- underdense amorphous InGaZnO4 of density 5.24 g/cm³, O atom (bonded to 2 In, 1 Ga and 1 Zn; to 1 In, 1 Ga and 1 Zn without the defect; 2.72 Å from the defect) at an O vacancy (charge +2; the missing O was bonded to 1 In and 2 Zn; nearest metals Zn at 2.2 Å, In at 2.4 Å, Zn at 3.0 Å, Ga at 3.1 Å and Ga at 3.2 Å): HSE06 on r2SCAN geometries (remark: such values missed their lab check; a learned potential made the glass) ¹⁷O QCC (C_Q) 3.08 MHz